DFT results

Within r2SCAN ΔSCF on HSE06 geometries, a Si atom (bonded to 4 O at 1.53 to 1.69 Å; 1.5 Å from the defect's centre; 3.0 Å into the amorphous SiO2 from the interface) at an O dangling bond (backed by one Si) (charge -1; 3.6 Å into the amorphous SiO2 from the interface) in a stack of SiO2/Si(110) stack (structure 2) (remark: atoms' shifts narrowly missed their lab check; one small model of the interface; the frozen core made Si's shifts 12% too large in test molecules) is found to have a change in the same atom's Si 2p binding energy on introducing the defect of -2.45 eV.